Simulation summary

Q: What does PBEsol give for Co2NiSi6 (No. 71)?
A: The density of states within about 0.2 eV of the Fermi level is 0.212 states/eV per atom.

Task: estimate the vdW-DF-cx result for a freestanding sheet of 1T-hafnium disulfide (1 layer thick).
Answer: electron affinity 5.1 eV

Q: What does PBE+D3 give for a freestanding sheet of GeP (germanium phosphide) (No. 12) (1 layer thick) (remark: doubtful: it includes the strain energy of another functional's geometry)?
A: The energy of formation is 0.0 eV per atom.

Task: estimate the PBE result for the ordered Si0.5Ge0.5 (010) surface (No. 25) (H-terminated 13.9 Å slab).
Answer: surface energy relative to the bulk and H2 molecules 0.232 J/m²